Cd5OS4 [I-4m2]; r2SCAN+rVV10; volume 22.8 A^3/atom
CaZrN2 [R-3m]; r2SCANh; volume 13.2 A^3/atom
ScBO2Se [Cmc21]; r2SCAN+rVV10; volume 16.6 A^3/atom
SrMgIn2 [Cmcm]; r2SCAN+rVV10; volume 27.5 A^3/atom